Compound; Symmetry; Case; Method; Remark; e²qQ/h (⁹¹Zr) [MHz]; Atomic spin population (Voronoi partitioning) [electrons]
monoclinic ZrO2; P2_1/c; defect pair of C substituting for O and Al substituting for Zr (C_O–Al_Zr), charge 0, spin 1/2, on the O site with 3 Zr at a mean 2.09 Å, about C1 symmetry, nucleus: Zr with 7 O at 2.03 to 2.34 Å, 3.31 Å from the atom with the most spin; PBEsol on HSE06 geometries; this charge is never the stable one; 28.9; 0.015